{"compound": "Ge substituting for one Rh atom at a depth of 3.7 Å in Rh(100)", "method": "r2SCAN+rVV10 on rescaled rev-vdW-DF2 geometries", "remark": "the same calculation in rev-vdW-DF2 missed its lab check on pure metals", "substitution energy (Ge taken from solid Ge, Rh returned to solid Rh) [eV]": -0.67}
{"compound": "Ru(0001) surface reaction step RuOF4(s) + AlH3(s) → AlH3F(s) + RuOF3(s), with (s) denoting an adsorbed surface species", "method": "RPBE//rev-vdW-DF2", "activation barrier from the separately adsorbed reactants [eV]": 0.31}
{"compound": "model of the native oxide film on cobalt, wurtzite CoO(0001) with bridging OH at a surface density of 5.7 nm⁻²", "system": "bis(ethylcyclopentadienyl)ruthenium adsorbed, supercell area of 1.40 nm²", "method": "r2SCAN+rVV10", "change in the cell's dipole moment on adsorption (positive if its positive end points outward) [e Å]": 0.40, "zero-point correction to the adsorption energy [eV]": 0.01, "harmonic entropy of adsorption (250 °C, 1 bar) [J/(mol K)]": -183}
{"compound": "OsAl", "space_group": "Pm-3m", "system": "off-center N on the Al site", "method": "PBEsol", "remark": "not checked against measurements", "formation energy relative to that of N's most stable site (extreme Os-rich limit, where a native defect costs no energy) [eV]": 1.60, "formation energy relative to that of N's most stable site (extreme Al-rich limit, where a native defect costs no energy) [eV]": 2.67, "formation energy relative to that of N's most stable site (chemical potentials midway between their two extremes) [eV]": 2.14}
{"compound": "5-atom Mo cluster on bare C54-TiSi2(001)", "system": "adsorption only, no surface reaction", "method": "RPBE", "remark": "the same calculation in r2SCAN+rVV10 missed its lab check; rests on an intact structure that is metastable against reacting with the surface; the thin slab distorts; the surface is metastable, as it has a lower form", "energy of the heaped or upright form less the flat-lying form [eV]": -0.39}
{"compound": "Cu2O(100) with 5.6 bridging OH per 100 Å² (model for the native oxide on copper)", "system": "reaction Ru(EtCp)2 → C14H17Ru* + H* (by C-H scission; Ru(EtCp)2 = bis(ethylcyclopentadienyl)ruthenium) at a full inhibitor layer of acetic acid (bound by AcOH + OH* → C2H3O2* + H2O; 5.6 per nm²), supercell area of 1.43 nm²", "method": "r2SCAN+rVV10", "remark": "other bonds change too", "reacting H-O distance at the transition state [Å]": 1.17, "reacting C-Cu distance at the transition state [Å]": 2.11, "reacting C-H distance at the transition state [Å]": 1.51}
{"compound": "pristine molybdenum (110) substrate", "system": "surface Mo atom (bonded to 10 Mo, and to C of the adsorbate; 0.1 Å above the adsorbate-free surface's top heavy atom; one of 2 alike) beside intact adsorbed SiMe3(NHSiMe3), adsorbed at an areal density of 0.89/nm²", "method": "PBEsol ΔSCF on r2SCAN+rVV10 geometries", "remark": "its lab check passed, but had no case like this", "core-level Mo 3d5/2 binding energy (from the Fermi level, calibrated to one measured line) [eV]": 227.72, "core-level Mo 3d5/2 binding-energy shift (relative to the substrate's own line) [eV]": -0.18}
{"compound": "CH3 on clean α-Al2O3(0001)", "system": "intact molecule, surface coverage 0.73 nm^-2", "method": "r2SCAN+rVV10", "shortest bond from adsorbate C to surface Al [Å]": 2.27, "largest change in C-H bond length on adsorption [Å]": 0.005}
{"compound": "beta-gallium sesquioxide", "system": "copper incorporated on the gallium sublattice, at the Ga site with 6 O neighbors (average distance 2.00 Å), spin moment 2 μB in the 0 charge state and 1 μB in the -1 charge state", "method": "r2SCAN", "remark": "this method missed its lab check", "transition level above valence band (0/-1) [eV]": 1.80, "transition level below conduction band (0/-1) [eV]": 1.22}
{"compound": "brookite TiO2 with 1 Al for Ti and 1 Sb for Ti in 8 formula units", "system": "most stable of the configurations tested, unstressed", "method": "PBEsol", "remark": "the same calculation in r2SCAN+rVV10 missed its lab check; these methods wrongly put other TiO2 phases below rutile; the brookite cell's phonons weren't tested", "energy relative to the rutile phase [meV per formula unit]": 5.3}
{"compound": "clean TiN(100) surface", "system": "Si atom (in C3H9Si; bonded to 3 C, and to N of the surface) of the adsorbed product of the step SiMe3Cl → SiMe3* + Cl*, adsorbed at an areal density of 0.86/nm²", "method": "r2SCAN on r2SCAN+rVV10 geometries", "remark": "the product may have lower forms", "Bader charge of Si (ground state) [e]": 2.83, "Bader charge of Si (with the core hole, counting its charge) [e]": 2.07, "adsorbate's gain of Bader electrons with the core hole (which overstates the charge transfer)": 0.65}
{"compound": "monoclinic HfO2(001)/amorphous SiO2 stack", "system": "Si atom (bonded to 1 H at 1.48 Å and 4 O at 1.69 to 1.79 Å; bonded to the added H; 4.3 Å into the amorphous SiO2 from the interface) at interstitial H (charge -1; 5.2 Å into the amorphous SiO2 from the interface) in a stack", "method": "HSE06 ΔSCF", "remark": "atoms' shifts narrowly missed their lab check; one small model of the interface; the frozen core made Si's shifts 12% too large in test molecules", "core-level Si 2p binding-energy shift (relative to the same atom without the defect) [eV]": -2.02}
{"compound": "zinc-blende GaSb", "space_group": "F-43m", "system": "B on Sb's site, charge -2, no free-carrier scattering, 1e20 defects/cm³", "method": "PBEsol (partly with r2SCAN force constants) + T-matrix and Boltzmann transport", "remark": "the same calculation in r2SCAN missed its lab check on dopants that give free carriers; the defect's scattering is probably a little low; the host's gap nearly or wholly closes in this functional", "mean phonon-defect scattering rate from the force-constant change alone (0.5 THz) [ns⁻¹]": 0.023, "mean phonon-defect scattering rate from the force-constant change alone (1 THz) [ns⁻¹]": 0.73, "mean phonon-defect scattering rate from the force-constant change alone (1.5 THz) [ns⁻¹]": 26, "mean phonon-defect scattering rate from the force-constant change alone (2 THz) [ns⁻¹]": 50, "mean phonon-defect scattering rate from the force-constant change alone (3 THz) [ns⁻¹]": 4.8}
{"compound": "vacancy-compensated Sc-doped Pca2₁ ZrO2, Sc on 6.25% of cation sites and vacancies on 1.56% of O sites", "system": "on a (001) polar-phase template at -3% epitaxial strain, in its own energetically favored orientation, one Zr30Sc2O63 quasirandom configuration", "method": "r2SCAN", "remark": "not checked against measurements", "energy relative to the polar Pca21 film [meV per formula unit]": -59.2}
{"compound": "calcium and silicon co-doped AlN, hexagonal BN-like polymorph with planarity enforced, 8.33% and 8.33% of cation sites respectively", "system": "lattice-matched in plane to wurtzite (0001), biaxially strained by -2%, one SQS supercell (Al40Ca4Si4N48)", "method": "r2SCAN+rVV10", "effective coordination number of Al": 3.2, "mean bond length of Al [Å]": 1.783, "effective coordination number of Ca": 4.1, "mean bond length of Ca [Å]": 2.099, "effective coordination number of Si": 3.3, "mean bond length of Si [Å]": 1.698}
{"compound": "Si(110), with one H on each top Si atom", "system": "O atom (in Cl2HMoO2; bonded to Mo, and to Si of the surface) of reacted MoO2Cl2 (turned into Cl2HMoO2 (with H from the slab, on Si)), coverage 0.80 per nm²", "method": "r2SCAN on r2SCAN+rVV10 geometries", "remark": "other products may be lower; less sure, as electrons probably drifted into a level that the hole pulls down", "Bader charge of O (with the core hole, counting its charge) [e]": -0.83, "adsorbate's gain of Bader electrons with the core hole (which overstates the charge transfer)": 0.20}